DFT results

Ti2TaAl5 (space group Pmmm, #47)
functional: DFT-PBEsol
Debye temperature from elastic constants: 524.3 K

K3InBr4 (space group I4/mmm, #139)
functional: DFT-PBEsol
Debye temperature from elastic constants: 155.3 K